Calculated properties

With HSE06, we obtain for the (112̄0) facet of trigonal TaNbC (tantalum niobium carbide) in P3m1 (7.8 Å thin film) an electronic DOS in a window of about ±0.2 eV centered on the Fermi energy of 0.358 states/eV per atom. Calculations on the (100) surface of Zr3Ta2C5 in C2/m (14.0 Å film) with AM05 yield an electronic DOS in a window of about ±0.2 eV centered on the Fermi energy of 0.412 states/eV per atom. Calculations on hexagonal NiWP₂ (nickel tungsten phosphide) in P6₃/mmc with PBEsol yield an electronic DOS in a window of about ±0.2 eV centered on the Fermi energy of 0.271 states/eV per atom. With PBEsol, we obtain for the (100) surface of Ag8Ge in I4/mmm (17.2 Å film) an electronic DOS in a window of about ±0.2 eV centered on the Fermi energy of 0.297 states/eV per atom. With SOGGA, we obtain for a (001)-oriented orthorhombic Cu-In-Sn compound Cu₂InSn surface in Pmmn (14.2 Å thin film) an electronic DOS in a window of about ±0.2 eV centered on the Fermi energy of 0.381 states/eV per atom. With r2SCAN+D3(BJ)-ATM, we obtain for hcp Ru in P63/mmc an electronic DOS in a window of about ±0.2 eV centered on the Fermi energy of 0.776 states/eV per atom and an average v_F of 6.750 10⁵ m/s. With LDA, we obtain for a (001)-oriented tetragonal Mg-Zr-Sn compound MgZrSn surface in P4/nmm (7.8 Å thin film) an electronic DOS in a window of about ±0.2 eV centered on the Fermi energy of 0.968 states/eV per atom. Calculations on a (100)-oriented tetragonal Y-Zn-Ga compound YZn₂Ga₂ surface in P4/nmm (6.1 Å thin film) with HSE12s (remark: doubtful: the cells may differ in a second way, such as a distortion that only some of them made, so their differences needn't come from the stated change) yield an electronic DOS in a window of about ±0.2 eV centered on the Fermi energy of 0.271 states/eV per atom. Calculations on the (010) surface of Pd4Au3Sn2 in C2/m (6.2 Å film) with HSE06 (remark: doubtful) yield an electronic DOS in a window of about ±0.2 eV centered on the Fermi energy of 0.244 states/eV per atom. Calculations on rhombohedral Sr-Mg-Pt compound SrMg₂Pt in R3m with r2SCAN yield an electronic DOS in a window of about ±0.2 eV centered on the Fermi energy of 0.533 states/eV per atom and an average v_F of 6.020 10⁵ m/s. With PBEsol, we obtain for a (110)-cut slab of Mg-Zr-Pd compound MgZrPd₂ (roughly 9 Å in thickness, outermost Mg sites occupied by Zn) (remark: doubtful) an electronic DOS in a window of about ±0.2 eV centered on the Fermi energy of 0.663 states/eV per atom. With HSE06, we obtain for tetragonal Ta-Sn compound TaSn₂ in I4/mcm an electronic DOS in a window of about ±0.2 eV centered on the Fermi energy of 0.474 states/eV per atom.